Ge(SeO3)2 in P-3 | DD-RSH-CAM with spin-orbit coupling | offset of the lowest direct gap above the band gap calculated with DD-RSH-CAM 0.15 eV
Cs2TeSe2 in #36 | DD-RSH-CAM with spin-orbit coupling | offset of the lowest direct gap above the band gap calculated with DD-RSH-CAM 0.03 eV
boron phosphide (BP) in #186 | DD-RSH-CAM | offset of the lowest direct gap above the band gap calculated with DD-RSH-CAM 1.97 eV
NH4In4I5 in #81 | DD-RSH-CAM with spin-orbit coupling | offset of the lowest direct gap above the band gap calculated with DD-RSH-CAM 0.25 eV